DFT results

- TaMo2WSe8 (Pmm2): r²SCAN+rVV10 (remark: doubtful: it includes the strain energy of another functional's geometry) E_mix (ref. TaW3Se8 and TaMo3Se8, both Pmm2) -1.177 meV/atom
- TaMoW2Se8 (Pmm2): r²SCAN+rVV10 (remark: doubtful: it includes the strain energy of another functional's geometry) E_mix (ref. TaW3Se8 and TaMo3Se8, both Pmm2) -1.041 meV/atom